DFT results

Task: estimate the DFT-r2SCAN result for In2SeS in P2/m (1 + 1 superlattice).
Answer: mean separation ⟨d⟩ between sulfur and its 3 closest neighbors 2.562 angstrom and mean separation ⟨d⟩ between selenium and its 3 closest neighbors 2.662 angstrom

Task: estimate the r2SCAN+rVV10 result for the manganese platinum sulfide MnPtS4 in C2/m, No. 12.
Answer: mean separation ⟨d⟩ between sulfur and its 3 closest neighbors 2.371 angstrom